* NaIn(IO3)4 [P21/c, No. 14]: r2SCAN+rVV10 quadrupole coupling size (In) 85.6 MHz, highest NQR line (In) 13.6 MHz
* Sc3Rh4As4 [Immm, No. 71]: r2SCAN meta-GGA plasma frequency 2.72 eV, rms Fermi velocity 3.40 ×10⁵ m/s, resistivity times mean free path 24.4 ×10⁻¹⁶ Ω m², lowest plasma frequency 2.02 eV, highest plasma frequency 3.35 eV, resistivity times mean free path along best axis 16.9 ×10⁻¹⁶ Ω m²
* BiCr4Se8 [R-3m, No. 166]: r2SCAN meta-GGA energy of formation -0.7 eV per atom
* Ag15InAl4 [P4/mmm, No. 123]: r2SCAN meta-GGA mean Bader basin volume (Ag) 18.2 Å³, mean Bader basin volume (In) 18.2 Å³, mean Bader basin volume (Al) 12.0 Å³